{"compound": "Y₂SnP", "space_group": "R3̄m", "method": "r2SCAN+rVV10", "E_F-referenced center of mass of the occupied P 3p partial DOS [eV]": -2.98}
{"compound": "ordered La₃PTe₀.₅Se₁.₅", "space_group": "C2/m", "method": "r2SCAN+rVV10", "E_F-referenced center of mass of the occupied Te 5s partial DOS [eV]": -12.17, "tellurium 5p occupation number per atom": 4.3, "E_F-referenced center of mass of the occupied Te 5p partial DOS [eV]": -3.92, "selenium 4p occupation number per atom": 4.5, "E_F-referenced center of mass of the occupied Se 4p partial DOS [eV]": -4.25}
{"compound": "CrU₂Se₆", "space_group": "P2₁/c", "method": "r²SCAN", "E_F-referenced center of mass of the occupied Se 4p partial DOS [eV]": -2.61}
{"compound": "Ba₂YbAg₅S₆", "space_group": "C2/m", "method": "r²SCAN", "E_F-referenced center of mass of the occupied Yb 4f partial DOS [eV]": -1.36, "sulfur 3p occupation number per atom": 5.1, "E_F-referenced center of mass of the occupied S 3p partial DOS [eV]": -2.46}
{"compound": "NpPS", "space_group": "Cm", "method": "r²SCAN", "E_F-referenced center of mass of the occupied S 3p partial DOS [eV]": -3.57}
{"compound": "RhHfTe4", "space_group": "P2/m", "method": "r2SCAN+rVV10", "E_F-referenced center of mass of the occupied Te 5p partial DOS [eV]": -2.89}
{"compound": "Cu₃SnSe₂S₂", "space_group": "C2", "method": "r²SCAN", "E_F-referenced center of mass of the occupied Se 4p partial DOS [eV]": -3.42, "sulfur 3p occupation number per atom": 4.8, "E_F-referenced center of mass of the occupied S 3p partial DOS [eV]": -3.99}
{"compound": "LaNiAs₂", "space_group": "Cmcm", "method": "r²SCAN", "E_F-referenced center of mass of the occupied As 4s partial DOS [eV]": -11.44, "arsenic 4p occupation number per atom": 3.5, "E_F-referenced center of mass of the occupied As 4p partial DOS [eV]": -3.82}
{"compound": "Y₄ZrAs₅", "space_group": "I4/m", "method": "r²SCAN", "E_F-referenced center of mass of the occupied As 4p partial DOS [eV]": -3.03}
{"compound": "lacunar spinel GaV4Se8", "space_group": "F-43m", "method": "r²SCAN", "E_F-referenced center of mass of the occupied Se 4p partial DOS [eV]": -3.68}
{"compound": "Yb₃GaC", "space_group": "Pm3̄m", "method": "r²SCAN", "E_F-referenced center of mass of the occupied Ga 4p partial DOS [eV]": -1.00, "carbon 2p occupation number per atom": 3.2, "E_F-referenced center of mass of the occupied C 2p partial DOS [eV]": -1.85}
{"compound": "Mg4In3Bi4", "space_group": "Immm", "method": "r2SCAN+rVV10", "E_F-referenced center of mass of the occupied Bi 6p partial DOS [eV]": -2.98}
{"compound": "La₂₁Mn₈C₁₂Bi₇", "space_group": "Fm3̄m", "method": "r²SCAN", "E_F-referenced center of mass of the occupied C 2p partial DOS [eV]": -2.72, "bismuth 6s occupation number per atom": 1.6, "E_F-referenced center of mass of the occupied Bi 6s partial DOS [eV]": -10.75, "bismuth 6p occupation number per atom": 3.8, "E_F-referenced center of mass of the occupied Bi 6p partial DOS [eV]": -2.22}
{"compound": "CrTeSe4", "space_group": "P2/m", "method": "r2SCAN+rVV10", "E_F-referenced center of mass of the occupied Se 4p partial DOS [eV]": -2.73}
{"compound": "CsK3U2Te6", "space_group": "C2/m", "method": "r2SCAN+rVV10", "E_F-referenced center of mass of the occupied U 5f partial DOS [eV]": -0.79, "tellurium 5s occupation number per atom": 1.7, "E_F-referenced center of mass of the occupied Te 5s partial DOS [eV]": -10.42, "tellurium 5p occupation number per atom": 4.7, "E_F-referenced center of mass of the occupied Te 5p partial DOS [eV]": -1.92}
{"compound": "Pd₄TlSb₂As", "space_group": "Imm2", "method": "r²SCAN", "E_F-referenced center of mass of the occupied Sb 5s partial DOS [eV]": -9.75, "antimony 5p occupation number per atom": 3.2, "E_F-referenced center of mass of the occupied Sb 5p partial DOS [eV]": -3.73, "arsenic 4s occupation number per atom": 1.7, "E_F-referenced center of mass of the occupied As 4s partial DOS [eV]": -11.59, "arsenic 4p occupation number per atom": 3.5}
{"compound": "In₁₂Bi₃Sb", "space_group": "P4/mmm", "method": "r2SCAN+rVV10", "E_F-referenced center of mass of the occupied Bi 6p partial DOS [eV]": -2.82, "antimony 5s occupation number per atom": 1.7, "E_F-referenced center of mass of the occupied Sb 5s partial DOS [eV]": -8.65, "antimony 5p occupation number per atom": 3.2, "E_F-referenced center of mass of the occupied Sb 5p partial DOS [eV]": -2.78}
{"compound": "Y2CSb", "space_group": "R-3m", "method": "r²SCAN", "E_F-referenced center of mass of the occupied Sb 5p partial DOS [eV]": -2.51}
{"compound": "Cu₂ZnAlSe₄", "space_group": "I4̄2m", "method": "r²SCAN", "E_F-referenced center of mass of the occupied Se 4p partial DOS [eV]": -3.22}
{"compound": "AuGa₂Te₄", "space_group": "P4̄2m", "method": "r2SCAN+rVV10", "E_F-referenced center of mass of the occupied Te 5s partial DOS [eV]": -11.23, "tellurium 5p occupation number per atom": 4.2, "E_F-referenced center of mass of the occupied Te 5p partial DOS [eV]": -2.78}
{"compound": "Y₈Ge₃BiTe₄", "space_group": "R3̄m", "method": "r2SCAN+rVV10", "E_F-referenced center of mass of the occupied Bi 6s partial DOS [eV]": -11.29, "bismuth 6p occupation number per atom": 3.8, "E_F-referenced center of mass of the occupied Bi 6p partial DOS [eV]": -2.64, "tellurium 5s occupation number per atom": 1.7, "E_F-referenced center of mass of the occupied Te 5s partial DOS [eV]": -12.18, "tellurium 5p occupation number per atom": 4.6}
{"compound": "CsFeUSe₃", "space_group": "Cmcm", "method": "r2SCAN+rVV10", "E_F-referenced center of mass of the occupied U 5f partial DOS [eV]": -0.97, "selenium 4p occupation number per atom": 4.6, "E_F-referenced center of mass of the occupied Se 4p partial DOS [eV]": -3.43}
{"compound": "Ag₆PaCl₁₂", "space_group": "R3̄", "method": "r2SCAN+rVV10", "E_F-referenced center of mass of the occupied Cl 3p partial DOS [eV]": -3.03}
{"compound": "Ag3TeS4", "space_group": "Pmn21", "method": "r2SCAN+rVV10", "E_F-referenced center of mass of the occupied S 3p partial DOS [eV]": -3.14}
{"compound": "In2Ga3Bi", "space_group": "C2/m", "method": "r²SCAN", "E_F-referenced center of mass of the occupied Ga 4p partial DOS [eV]": -3.69, "bismuth 6s occupation number per atom": 1.7, "E_F-referenced center of mass of the occupied Bi 6s partial DOS [eV]": -10.71, "bismuth 6p occupation number per atom": 3.1, "E_F-referenced center of mass of the occupied Bi 6p partial DOS [eV]": -2.73}
{"compound": "Cs₂Pd₂NpTe₄", "space_group": "C2/m", "method": "r2SCAN+rVV10", "E_F-referenced center of mass of the occupied Np 5f partial DOS [eV]": -0.86, "tellurium 5s occupation number per atom": 1.7, "E_F-referenced center of mass of the occupied Te 5s partial DOS [eV]": -11.06, "tellurium 5p occupation number per atom": 4.5, "E_F-referenced center of mass of the occupied Te 5p partial DOS [eV]": -2.53}
{"compound": "ordered La₂BiTe₀.₅Se₀.₅", "space_group": "P2/m", "method": "r2SCAN+rVV10", "E_F-referenced center of mass of the occupied Se 4p partial DOS [eV]": -4.27}
{"compound": "LaZrSb₃", "space_group": "Pbcm", "method": "r2SCAN+rVV10", "E_F-referenced center of mass of the occupied Sb 5s partial DOS [eV]": -9.19, "antimony 5p occupation number per atom": 3.4, "E_F-referenced center of mass of the occupied Sb 5p partial DOS [eV]": -2.51}
{"compound": "LiNiPa₂S₅", "space_group": "Cmc2₁", "method": "r²SCAN", "E_F-referenced center of mass of the occupied S 3p partial DOS [eV]": -3.93}
{"compound": "Ba₅In₂Bi₆", "space_group": "Pbam", "method": "r2SCAN+rVV10", "E_F-referenced center of mass of the occupied Bi 6s partial DOS [eV]": -10.39, "bismuth 6p occupation number per atom": 4.2, "E_F-referenced center of mass of the occupied Bi 6p partial DOS [eV]": -1.72}
{"compound": "La₄BiSbTe₂", "space_group": "P2/m", "method": "r2SCAN+rVV10", "E_F-referenced center of mass of the occupied Te 5s partial DOS [eV]": -12.12, "tellurium 5p occupation number per atom": 4.4, "E_F-referenced center of mass of the occupied Te 5p partial DOS [eV]": -3.90}
{"compound": "Y₄Bi₂PSe", "space_group": "P2/m", "method": "r2SCAN+rVV10", "E_F-referenced center of mass of the occupied P 3p partial DOS [eV]": -3.32, "selenium 4p occupation number per atom": 4.7, "E_F-referenced center of mass of the occupied Se 4p partial DOS [eV]": -4.92}